Nb3TeS5 (space group P31m)
functional: GFN1-xTB (tight binding)
remark: doubtful: it relaxed to a cell whose proportions differ from the given one's by over 8%
volume: 16.6 Å³ per atom

SnIn4Te7 (space group P-3m1)
functional: vdW-DF2
volume: 36.4 Å³ per atom